According to r2SCANh, Al₆Cd₆Cu₆GeS₁₇ (Cm, monoclinic) has a net spin moment of 0.0 μB per atom.
At the r2SCAN meta-GGA level, Au₄Ir₃Rh₃Zr₂ (P3̄m1, trigonal) shows a formation energy per atom of -0.5 eV atom⁻¹.
At the HSE06 hybrid DFT level, AgLaO₃ (Pbcm, orthorhombic) shows a calculated VBM–CBM gap of 2.7 eV.
According to r2SCAN meta-GGA, a (001)-oriented surface of V₁₁S₁₆ (P1̄, triclinic) (remark: on the VS2 side of (001), O next to V, H to S) has a r2SCAN energy of H₂O fragments coadsorbed on neighboring sites of -0.24 eV.